ZrWSe₃Te (P3m1, trigonal); rVV10; K0 38 GPa
Hg₂Zn₄S₃Te₃ (P3m1, trigonal); SG4; K0 55 GPa